Computed values

compound & case & method & remark & ¹H a$_{iso}$ [MHz] & principal value of A(¹H) with the smallest magnitude [MHz] & ¹H HFCC (intermediate-magnitude principal component) [MHz] & A$_{max}$(¹H) (hyperfine principal value of largest magnitude) [MHz] \\
\hline
amorphous InGaZnO$_{4}$ (a-InGaZnO$_{4}$) & H atom (neighbours Zn at 1.67 Å (which has 4 O), In at 1.91 Å (5 O); nearest O at 2.31 and 2.31 Å) with the most spin in its sphere at interstitial H (charge 0; as H on metal; nearest metals Zn at 1.7 Å, In at 1.9 Å, Ga at 2.8 Å, Zn at 2.8 Å and In at 2.9 Å) & DFT-r2SCAN & a learned potential made the glass; the structure isn't a minimum in HSE06; this form is never the stable one in HSE06 & 595 & 593 & 594 & 598 \\